At the r2SCAN+SOC level, Y4Au4SiGe3 (Cm, No. 8) (remark: doubtful: it includes the strain energy of another functional's geometry) shows a formation energy referenced to the P63mc phases of YAuSi and YAuGe of 4.365 meV/atom.